DFT results

At the ωB97M-V//r2SCAN+rVV10 level, the reaction MoO2Br* + H2 → MoHOBr(OH)* on methyl-functionalized amorphous SiO2 representing SiOCH (Si-CH3 density 2.8 nm⁻², OH density 1.4 nm⁻²) after the surface reaction O-H* + MoO2Br2 → O-MoO2Br* + HBr (slab cell with a surface area of 1.45 nm²) (remark: not checked against measurements; one patch of a glass that a learned potential made; the slab may have a lower form) shows an activation barrier relative to the adsorbed state of 1.75 eV, a transition-state energy relative to the separated reactants of 1.68 eV and a reaction energy from the separated reactants to the adsorbed products of 0.39 eV.
At the r2SCAN meta-GGA level, a Zn atom (bonded to 4 O; 3.85 Å from the defect) at an O vacancy holding one H (charge -1; as H on metal; the missing O was bonded to 2 In and 2 Ga; nearest metals Ga at 1.8 Å, Ga at 2.3 Å, In at 2.5 Å, Zn at 3.4 Å and In at 3.5 Å) in non-crystalline InGaZnO4 formed by cooling at 270 kelvin per picosecond (remark: not checked against measurements; a learned potential made the glass; the structure isn't a minimum in HSE06; it may ionize in a larger cell; metals trap two of the electrons, and in HSE06 such forms are almost never as stable as charge +1; includes a lasting rearrangement of the glass; without the cell's charged background, about 0.2 eV higher per unit of positive charge; with the core hole its sign may differ) shows an initial-state Zn 1s core-level binding energy shift relative to the Zn average in the defect-free film of 0.29 eV and a Zn 1s binding energy shift without final-state effects, relative to the same atom in the absence of the defect of 0.31 eV.